zincblende SZn (F-43m); TPSS; calculated bandgap 2.22 eV [lab value: band gap 3.6 eV (β, 0 K)]
trigonal Te (P3121); HSEsol; calculated bandgap 0.52 eV [lab value: band gap 0.32 eV (hexagonal, electrical conductivity)]
zincblende BeSe (F-43m); DFT-LDA; calculated bandgap 2.40 eV [lab value: band gap 4.2 eV]
Cl6Na3Y(11-20) (R-3), t_film = 14.1 Å; HSE06@PBE; calculated bandgap 6.07 eV